Ga2AlN2As (P3m1) / SOGGA / formation enthalpy -0.43 eV per atom
Ag<sub>3</sub>AuIn<sub>2</sub>Y<sub>6</sub> (I4mm, no. 107) / optB86b-vdW (remark: doubtful: it includes the strain energy of another functional's geometry) / formation enthalpy -0.51 eV per atom
AgAuC<sub>2</sub>N<sub>2</sub>S<sub>2</sub> (Pmn2<sub>1</sub>, no. 31) / DFT-PBEsol / formation enthalpy 0.37 eV per atom
Sc2Au4ZnGa (P4/mmm) / MS0 (remark: doubtful: it includes the strain energy of another functional's geometry) / formation enthalpy -0.73 eV per atom
Al<sub>5</sub>IrTi (P4/mmm, no. 123) / DFT-r2SCAN / formation enthalpy -0.61 eV per atom
ordered Zn<sub>0.8</sub>Hg<sub>0.2</sub>Te (R3m, no. 160) / BEEF-vdW / formation enthalpy -0.37 eV per atom
ordered Mo<sub>0.5</sub>W<sub>1.5</sub>Ta (Cmm2, no. 35) / DFT-r2SCAN / formation enthalpy -0.04 eV per atom
Cu<sub>7</sub>Pd (Fm-3m, no. 225) / PET-OMat-S (machine-learned potential) / formation enthalpy -0.05 eV per atom
CdIn<sub>2</sub>Sr<sub>3</sub> (P4/mmm, no. 123) / SG4 / formation enthalpy -0.37 eV per atom
ordered In<sub>0.5</sub>Ga<sub>0.5</sub>Br<sub>3</sub> (C2, no. 5) / HSE06+D3(BJ) / formation enthalpy -1.12 eV per atom
ordered Al<sub>0.5</sub>In<sub>0.5</sub>GaNAs (Pm, no. 6) / rMS-RPBEl / formation enthalpy -0.19 eV per atom
NbRh<sub>4</sub>Sn<sub>2</sub>V (Cmmm, no. 65) / DFT (LDA) (remark: not the ground state; doubtful: it includes the strain energy of another functional's geometry) / formation enthalpy -0.39 eV per atom
ordered InP<sub>0.4</sub>As<sub>0.4</sub>Sb<sub>0.2</sub> (Cm, no. 8) / optPBE-vdW / formation enthalpy -0.18 eV per atom
Al<sub>4</sub>AsTe<sub>3</sub> (I4/mmm, no. 139) / SevenNet-0 (machine-learned potential) / formation enthalpy -0.14 eV per atom
ordered Ba<sub>0.25</sub>Ca<sub>0.75</sub>Se (P4/mmm, no. 123) / SG4 / formation enthalpy -1.92 eV per atom
InMg<sub>2</sub>N (P6<sub>3</sub>/mmc, no. 194) / DFT (LDA) (remark: doubtful: it includes the strain energy of another functional's geometry) / formation enthalpy -0.63 eV per atom